Simulation summary

formation of cyclo[CCCHCHCHCH]* and H* from cyclo[CCHCHCHCHCH]* on the Ru(10-15) facet by optB88-vdW//rev-vdW-DF2 (remark: not checked against measurements) => reaction energy for separately adsorbed reactants and products 0.07 eV
reaction Mo(Cp)* → Mo* + (Cp)* on Mo(321) by rev-vdW-DF2 (remark: this method puts whole depositions too far uphill) => reaction energy for separately adsorbed reactants and products -0.15 eV
NH<sub>2</sub>N(ads) → NH<sub>2</sub>(ads) + N(ads) on the W(110) surface by rev-vdW-DF2 (remark: not checked against measurements) => reaction energy for separately adsorbed reactants and products -1.97 eV
decomposition of adsorbed Ir(acac)2 to adsorbed Ir(acac) and adsorbed acetylacetonate on Ir(211), acac: acetylacetonate by rev-vdW-DF2 (remark: this method puts whole depositions too far uphill) => reaction energy for separately adsorbed reactants and products -0.45 eV
reaction Rh(acac)(cod)* + H* → Rh(cod)* + Hacac* on Rh(111), Hacac: acetylacetone (enol), acac: acetylacetonate, cod: 1,5-cyclooctadiene by rev-vdW-DF2 (remark: this method puts whole depositions too far uphill) => reaction energy for separately adsorbed reactants and products 0.12 eV
reaction Ti(cyclo[CCHCHCHCHCH])* → Ti* + cyclo[CCHCHCHCHCH]* on Si-terminated TiSi(210) (axes b < c < a) by r2SCAN+rVV10//rev-vdW-DF2 (remark: this method puts whole depositions too far uphill) => reaction energy for separately adsorbed reactants and products 1.89 eV
Si(111) with one H on each top Si atom, etch step (*Si)GeI3 + H(g) → *Si• + GeHI3(g) (H• breaking the last Ge-Si back bond, from the Ge side), in-plane supercell area: 1.15 nm2 by HSE06-D3(BJ)//r2SCAN+rVV10 with a ωB97M-V cluster correction (remark: not checked against measurements; its electronic state is in doubt) => reaction energy to the adsorbed products, referenced to the separated reactants, excluding desorption -0.88 eV, desorption energy (E<sub>des</sub>) of the gas-phase product 0.64 eV
elementary step CH<sub>3</sub>CH(CH<sub>3</sub>)NC(CH<sub>3</sub>)O* + O* → CH<sub>3</sub>CH(CH<sub>2</sub>)NC(CH<sub>3</sub>)O* + OH* on Co(0001) by RPBE//rev-vdW-DF2 (remark: not checked against measurements) => reaction energy for separately adsorbed reactants and products 0.55 eV
glassy Al<sub>2</sub>SiO<sub>5</sub>, reaction Al-O + HF → Al-F + H-O of one molecule with one Al-O bond, local geometry of one 1.72 Å bond selected for an energetically low transition state: target Al linked to 4 O, outgoing O to 1 Si and 1 Al at 156° relative to the reacting bond by PBE0-D3(BJ) on r2SCAN+rVV10 geometries (remark: the same calculation in r2SCAN+rVV10 missed its lab check on reaction energies; a learned potential made the glass; other bonds change too; the search is unsure in glasses with a metal; the molecule splits at another bond first; the attacked bond doesn't fully break) => product-state energy with the free molecule plus empty glass as the zero of energy (negative = more stable) -1.34 eV
the reaction CoH(PF3)2* → CoH(PF3)* + PF3* on Si-terminated CoSi2(111) by optB88-vdW//rev-vdW-DF2 (remark: this method puts whole depositions too far uphill) => reaction energy for separately adsorbed reactants and products -0.82 eV
a-SiO<sub>2</sub> with an OH site density of 4.1 sites/nm², reaction O-H* + Hf(NMe2)4 → O-Hf(NMe2)3* + HNMe2 (Hf(NMe2)4 = tetrakis(dimethylamido)hafnium) at a full inhibitor layer of methanesulfonic acid (bound by MeSO3H + OH* → CH3SO3* + H2O; 3.4 per nm²), 1.45 nm² periodic slab model by HSE06-D3(BJ)//r2SCAN+rVV10 (remark: not checked against measurements; one patch of a glass that a learned potential made; the slab has a lower form) => ΔE<sub>r</sub> for non-interacting reactants going to non-interacting products -0.41 eV
Cu<sub>2</sub>O(100) with 5.6 bridging OH per 100 Å² (model for the native oxide on copper), reaction C5H7O2* + H2 → Hacac + H* at a full inhibitor layer of acetylacetone (enol) (bound by Hacac + OH* → C5H7O2* + H2O; 2.8 per nm²), 1.43 nm² periodic slab model by rev-vdW-DF2//r2SCAN+rVV10 (remark: r2SCAN+rVV10 missed its lab check on layers' densities and losses) => ΔE<sub>rxn</sub> (separated reactants → adsorbed products) -0.13 eV, ΔE<sub>r</sub> for non-interacting reactants going to non-interacting products 0.35 eV, product desorption energy 0.48 eV
reaction SiH3N(CH3)2* → N(CH3)2* + SiH3* on Si/Ti-terminated C54-TiSi2(131) (axes a < b < c) by optB88-vdW//rev-vdW-DF2 (remark: not checked against measurements) => reaction energy for separately adsorbed reactants and products -0.54 eV
elementary step AlH3* + RhCl3* → AlH3Cl* + RhCl2* on Al/Rh-terminated RhAl(110) by r2SCAN+rVV10//rev-vdW-DF2 (remark: this method puts whole depositions too far uphill) => reaction energy for separately adsorbed reactants and products -1.05 eV
SiF<sub>2</sub>CH<sub>3</sub>_ad → SiFCH<sub>3</sub>_ad + F_ad on IrSi (011) (Si-terminated, axes b < a < c) by optB88-vdW//rev-vdW-DF2 (remark: not checked against measurements) => reaction energy for separately adsorbed reactants and products -0.52 eV
surface reaction SiCl<sub>2</sub>I<sub>2</sub>(a) → SiCl<sub>2</sub>I(a) + I(a) on the Si termination of hexagonal MoSi<sub>2</sub>(10-11) by r2SCAN+rVV10//rev-vdW-DF2 (remark: not checked against measurements; the surface itself rearranges) => reaction energy for separately adsorbed reactants and products -1.56 eV
the reaction AlH3(N(CH3)3)* → AlH2(N(CH3)3)* + H* on Al/Co-terminated CoAl(110) by RPBE//rev-vdW-DF2 (remark: this method puts whole depositions too far uphill) => reaction energy for separately adsorbed reactants and products -0.10 eV
amorphous Ta<sub>2</sub>O<sub>5</sub> surface bearing 4.7 OH groups per nm², reaction O-H* + O-Hf(NMe2)3* → (O)2Hf(NMe2)2* + HNMe2 (later ligand exchange; following O-H* + Hf(NMe2)4 → O-Hf(NMe2)3* + HNMe2; the grafted Hf is bonded to one O and one OH of the surface), 1.27 nm² simulation cell by RPBE//r2SCAN+rVV10 (remark: not checked against measurements; one patch of a glass that a learned potential made; the initial surface has a lower form) => reaction energy with products at infinite separation 0.60 eV, reaction energy to separated products at the most favorable site found -1.11 eV, reaction energy with products still adsorbed -0.24 eV
glassy GeS<sub>2</sub>, reaction Ge-S + H2O → Ge-OH + H-S of one molecule with one Ge-S bond, at a typical Ge–S–Ge linkage of 82°, breaking bond 2.26 Å, target Ge bonded to 4 S, leaving S to 2 Ge by rev-vdW-DF2 on r2SCAN+rVV10 geometries (remark: the same calculation in r2SCAN+rVV10 missed its lab check on reaction energies; a learned potential made the glass) => product-state energy with the free molecule plus empty glass as the zero of energy (negative = more stable) 0.17 eV
reaction Ir(Me-amd)* → Ir(CH3NC(CH3)NCH2)* + H* on Al/Ir-terminated IrAl(110), Me-amd: N,N'-dimethylacetamidinate by RPBE//rev-vdW-DF2 (remark: this method puts whole depositions too far uphill) => reaction energy for separately adsorbed reactants and products 0.29 eV
surface step TaBr<sub>5</sub>* + H* ⟶ TaBr<sub>4</sub>* + HBr* on TaSi<sub>2</sub>(10-12) terminated by Si by rev-vdW-DF2 (remark: this method puts whole depositions too far uphill) => reaction energy for separately adsorbed reactants and products 0.73 eV
a-Si<sub>3</sub>N<sub>4</sub> surface bearing 4.3 NH<sub>2</sub> groups and 4.3 NH groups per nm², reaction C5H9O2* + H2 → tBuCOOH + H* at a full inhibitor layer of pivalic acid (bound by tBuCOOH + NH2* → C5H9O2* + NH3; 3.4 per nm²), 1.16 nm² periodic slab model by ωB97M-V//r2SCAN+rVV10 (remark: r2SCAN+rVV10 missed its lab check on layers' densities and losses; its edge-sharing tetrahedra may be unusually reactive; one patch of a glass that a learned potential made; the slab has a lower form) => ΔE<sub>rxn</sub> (separated reactants → adsorbed products) 0.24 eV, ΔE<sub>r</sub> for non-interacting reactants going to non-interacting products 1.27 eV, product desorption energy 1.03 eV
surface decomposition of Al(C<sub>2</sub>H<sub>5</sub>)* to Al* + C<sub>2</sub>H<sub>5</sub>* on the mixed Al/Ni termination of NiAl(110) by rev-vdW-DF2 (remark: this method puts whole depositions too far uphill) => reaction energy for separately adsorbed reactants and products 1.25 eV
the reaction NH3* + O* → NH2* + OH* on Cu(111) by RPBE//rev-vdW-DF2 (remark: not checked against measurements) => reaction energy for separately adsorbed reactants and products 0.13 eV